Crystal, Symmetry, Case, Method, net magnetization [μ_B/atom], lab value
manganese ditelluride (MnTe₂), Pa3̄, "(001) face, film 10.1 angstroms in thickness", PBE, 1.11, -
Heusler Ni2MnSn, Fm-3m, -, WC, 1.04, saturation moment per atom = 1.01 μB (L21)